Calculated properties

amorphous InGaZnO4 (cooled at 3 K/ps), H atom (of a hydroxyl; nearest O at 0.988 and 1.77 Å; its O has Zn at 1.97 Å (which has 4 O), Zn at 2.05 Å (4 O), In at 2.23 Å (6 O)) at interstitial H (charge +1; as a hydroxyl; nearest metals In at 2.3 Å, Zn at 2.4 Å, Zn at 2.4 Å, Ga at 2.7 Å and In at 2.8 Å) by r2SCAN (remark: such values missed their lab check, which had only other elements; a learned potential made the glass; includes a lasting rearrangement of the glass) → ²H quadrupole coupling constant C_Q 0.224 MHz, electric-field-gradient (EFG) asymmetry η 0.02